Q: What does r²SCAN+SOC give for a neutral Sr vacancy (site 2 of 2) in Sr8BiSb5 (I-4) (28-atom cell, from the pure elements) (remark: doubtful: it includes the strain energy of another functional's geometry)?
A: The formation energy E_f is 3.59 eV.

Q: What does r²SCAN+D3(BJ)-ATM give for an InGaAl2O6(001) slab (C2/c) (10.4 Å film)?
A: The electron affinity (EA) is 4.93 eV.

Task: estimate the PBEsol result for RhTeS2 (R-3m).
Answer: formation energy -0.35 eV atom⁻¹

Task: estimate the HSE06 result for a neutral Y vacancy in Mg3Y3PtGa2 (P31m) (27-atom cell).
Answer: density of states N(E) averaged over approximately EF ± 0.4 eV 0.619 states/eV per atom

Q: What does r2SCAN give for a FeB4(10-10) slab (P63/mmc) (7.4 Å film)?
A: The surface energy σ is 2.24 J m⁻².

Q: What does SevenNet-0 (machine-learned potential) give for KCaClBr2 (Cmcm)?
A: The mean atomic volume is 31.9 Å³ per atom.

Q: What does r²SCAN+D3(BJ)-ATM give for K replacing Sr (site 3 of 3) in Sr3Sc4O9 (R3) (1 in 6)?
A: The energy of substitution is 4.54 eV.

Task: estimate the HSE06 result for a NiSn4(100) slab (P4/nbm) (6.3 Å film) (remark: doubtful).
Answer: E_vac − EF 4.31 eV

Task: estimate the BEEF-vdW result for a neutral Ge vacancy (site 4 of 6) in SnGe11 (P-4m2) (24-atom cell, Ge-rich) (remark: doubtful: it includes the strain energy of another functional's geometry).
Answer: formation energy E_f 1.97 eV

Q: What does r2SCAN give for F replacing O (site 1 of 2) in BaO2 (Cmce) (1 in 16)?
A: The energy of substitution is -2.17 eV.

Q: What does WC give for a (100) film of PdNi4 (about 7 Å thick ({211} on the underlying cubic axes), with Fe for the outermost Ni)?
A: The density of states N(E) averaged over approximately EF ± 0.2 eV is 1.262 states/eV per atom, the spin polarization near the Fermi level is -72.66 % and the largest local magnetic moment (spin contribution) is 3.090 μB.

Q: What does r2SCAN give for Ag substituting for Sn in SnTi3O7 (P21/m) (1 in 4)?
A: The largest local magnetic moment (spin contribution) is 0.132 μB.